Within DFT (LDA), rhombohedral ordered Ba₀.₅Sr₀.₅O (R3̄m) (P2/m order) is found to have an a of 3.735 Å, a lattice parameter c of 18.27 Å, a ρ of 5.793 g cm⁻³ and a mean NN distance of 2.611 Å.